Task: estimate the r2SCAN+rVV10 result for monoclinic Cu2Te [C2/m].
Answer: net magnetic moment 0.0 μB per atom